{"compound": "SnGeSi (11-20)", "space_group": "#156", "system": "H-terminated 8.3 Å slab", "method": "DFT-PBEsol", "electron affinity [eV]": 3.5}
{"compound": "TiGe2O6 (001)", "space_group": "#5", "system": "17.3 Å slab", "method": "DFT-PBEsol", "ionisation energy [eV]": 8.4}
{"compound": "OsPt4", "space_group": "#166", "method": "DFT-PBEsol", "average DOS within approximately ±0.2 eV of the Fermi level [states/eV per atom]": 1.206}
{"compound": "Hf2ZrS3Se3", "space_group": "#8", "system": "atomically thin sheet, 1-layer", "method": "HSE06@PBE", "computed band gap E_g [eV]": 1.5}
{"compound": "Ga3NPAs", "space_group": "#8", "method": "DFT-PBEsol", "average DOS within approximately ±0.2 eV of the Fermi level [states/eV per atom]": 0.017}
{"compound": "Ruddlesden-Popper Ba2SnO4 (001)", "system": "13.3 Å slab", "method": "DFT-PBEsol", "electron affinity [eV]": 1.3}
{"compound": "RhAl3", "space_group": "P4/mmm", "system": "(110) surface, 4.0 Å film", "method": "DFT (LDA)", "remark": "doubtful: it includes the strain energy of another functional's geometry", "specific surface energy [J m-2]": 1.7}
{"compound": "In7P2As5", "space_group": "#160", "system": "neutral As on the P site (As_{P}) (site 2 of 2), vs. pure elements, 42 atoms/cell", "method": "DFT (r2SCAN)", "formation enthalpy [eV]": -0.1}